Calculated properties

| Crystal | Space group | Method | Calculated Eg^dir [eV] | experimental value |
|---|---|---|---|---|
| monoclinic BaSnS₂ | C2/c | DFT-HSE06 | 1.78 | BaSnS2 (monoclinic, P21/c): band gap 2.4 eV |
| orthorhombic NaClO₄ | - | optB86b-vdW | 5.92 | - |